DFT results

Formula; Case; Theory; Remark; Segregation energy at the most stable site, relative to a substitutional site in bulk W (negative = favorable segregation) [eV]
titanium solute at the Σ5 (210)[001] coincidence-site-lattice symmetric tilt boundary in bcc tungsten; area per solute atom of 0.90 nm²; RPBE; the same calculation in r2SCAN missed its lab check; -0.06
Sn at the coincidence-site interface joining W(001) to TiN(001); areal solute density 1/0.80 nm⁻², commensurate 8:9 surface cells, θ = 45°, ε(TiN) = -0.2%, -0.2%; PBEsol; "not checked against measurements; an idealized interface, with no sites tried inside the TiN"; -1.72